Computed values

N_i at the Σ3 (111)[1-10] STGB in CsCl-type RuAl, areal solute density 1.62 atoms/nm² by GGA-PBEsol (remark: not checked against measurements; the solute's site lies off the boundary plane) => segregation energy from the same sort of site in bulk RuAl (negative if bound) (most stable site) 0.20 eV